{"compound": "Ti3SnO", "space_group": "Pm-3m, no. 221", "method": "r²SCAN", "net spin moment [μB/atom]": 0.67}
{"compound": "K2Ni12As7", "space_group": "P-6", "method": "GGA-PBEsol", "net spin moment [μB/atom]": 0.00}
{"compound": "Cu3SiTe4", "space_group": "I-42m", "method": "r²SCAN", "net spin moment [μB/atom]": 0.00}
{"compound": "Ba2ThS6", "space_group": "P4_2/nmc, no. 137", "method": "r²SCAN", "net spin moment [μB/atom]": 0.00}
{"compound": "ScInSn", "space_group": "I41/amd", "method": "r²SCAN", "net spin moment [μB/atom]": 0.00}
{"compound": "Na2LiAlP2", "space_group": "Ibam, no. 72", "method": "r2SCAN+rVV10", "net spin moment [μB/atom]": 0.00}
{"compound": "CaScBi", "space_group": "I4/mmm, no. 139", "method": "r²SCAN", "remark": "the magnetic order is undecided", "net spin moment [μB/atom]": 0.26}
{"compound": "Ba3Sc2O5F2", "space_group": "I4/mmm, no. 139", "method": "r²SCAN", "net spin moment [μB/atom]": 0.00}
{"compound": "Li2HfMoO6", "space_group": "Pc, no. 7", "method": "r²SCAN", "net spin moment [μB/atom]": 0.00}
{"compound": "K2RuONCl5", "space_group": "Pnma, no. 62", "method": "r2SCAN+rVV10", "net spin moment [μB/atom]": 0.00}
{"compound": "Ti2Sn3O10", "space_group": "Cmm2, no. 35", "method": "r2SCAN+rVV10", "net spin moment [μB/atom]": 0.00}
{"compound": "Be2Sn2AsP3", "space_group": "C2", "method": "r2SCAN+rVV10", "net spin moment [μB/atom]": 0.00}